Simulation summary

## NiSi (nickel monosilicide) (space group Pnma), substitutional As-As pair on Si sites, structure type: MnP, supercell: 96 sites, pair distance: 3.77 Å, site-to-site distance: 3.80 Å, shared host neighbors: 2
r2SCAN meta-GGA results
remark: not checked against measurements
binding energy of the complex (positive if association is favoured): 0.009 eV

## oxygen vacancy near the HfO₂/Ge(001) interface, 1.1 Å into the amorphous HfO2 from interface 2, the lower (001) face of Ge against HfO2, at a site bonded to 1 Ge + 1 Hf, Fermi level at the VBM of Ge, against O2 molecules
r2SCAN meta-GGA results
remark: one site in one model; not checked against measurements
formation energy of the defect with charge q = -1: 4.71 eV

## ordered Mg₀.₅Zn₀.₅Se (space group P4̄m2), substitutional Ta on the Zn site, chemically ordered alloy
DD-RSH-CAM results
most positive stable charge: 3 e

## MoP (molybdenum phosphide) (space group P6̄m2), In diffusing by the vacancy mechanism, replacing molybdenum, with a molybdenum-site vacancy as its partner
r2SCAN meta-GGA results
remark: not checked against measurements; a structure wasn't relaxed in its final electronic state
vacancy–solute binding energy, positive for attraction: 0.39 eV

## amorphous In-Ga oxide (In:Ga = 1:1), O atom (bonded to 2 In and 1 Ga; to 1 In and 2 Ga without the defect; 3.84 Å from the defect) at an O vacancy holding one H (charge -1; as H on metal; the missing O was bonded to 3 In and 1 Ga; nearest metals Ga at 1.9 Å, In at 2.4 Å, In at 2.6 Å, In at 2.7 Å and In at 3.1 Å)
r2SCAN meta-GGA results
remark: not checked against measurements; a learned potential made the glass; it may ionize in a larger cell; metals trap two of the electrons, and in HSE06 such forms are almost never as stable as charge +1; includes a lasting rearrangement of the glass; without the cell's charged background, about 0.2 eV higher per unit of positive charge; with the core hole its sign may differ
O 1s BE shift (initial state only) vs. mean O BE of the defect-free film: -0.47 eV
O 1s binding energy shift without final-state effects, relative to the same atom in the absence of the defect: 0.01 eV

## H diffusion along the coincidence interface of Rh(111) with two sheets of graphene, cell matching 13:16, misorientation 13.9°, strain on graphene -1.6%/-1.6%
r²SCAN+rVV10 results
remark: the same calculation in r2SCAN missed its lab check; an idealized interface
energy of substitutional H relative to the lowest-energy H configuration there: 1.34 eV
energy penalty for interstitial occupancy by H relative to its most stable state there: 0.00 eV

## Si₃H₈/Si-terminated Mo₃Si(110) with an I precoverage of 5.9 nm⁻², slab area 1.35 × 10⁻¹⁴ cm² per cell
rev-vdW-DF2 results
remark: a rough estimate, and no saddle
E_pen through the adlayer (relative to the gas phase): 0.75 eV

## amorphous InGaZnO₄ quenched at 270 K/ps, Ga atom (neighbours O at 1.78, 1.83 and 1.88 Å; H at 2.08 Å; nearest metal In at 2.72 Å; 2.08 Å from the defect) at an O vacancy holding one H (charge 0; as H on metal; the missing O was bonded to 2 In and 1 Ga; nearest metals In at 2.0 Å, In at 2.1 Å, Ga at 2.2 Å, Ga at 3.4 Å and In at 3.5 Å)
r2SCAN meta-GGA results
remark: not checked against measurements; a learned potential made the glass; the structure isn't a minimum in HSE06; this method's Ga and In couplings were 30 to 70% too small in two measured radicals; the isotropic part lacks core polarization; this form is never the stable one in HSE06
isotropic hyperfine parameter for ⁶⁹Ga: 464 MHz
⁶⁹Ga hyperfine tensor principal component with the smallest absolute value: 427 MHz
⁶⁹Ga HFC tensor principal value of intermediate magnitude: 434 MHz
largest-magnitude ⁶⁹Ga A-tensor principal component: 532 MHz